Simulation summary

r²SCAN+rVV10 run on a shorted capacitor of wurtzite Al0.86Sc0.14N (0001) between V-ended VN(111) electrodes, 8 cation planes thick, ordered alloy with zigzag chains of the rarer cation, rock-salt VN strained to fit the film, abrupt single-domain model (remark: not checked against measurements) finished: minor principal strain imposed on the electrode to fit the film (positive in tension) = -3.7 %, higher principal misfit strain in the electrode fitted to the film (+ tensile, − compressive) = -3.4 %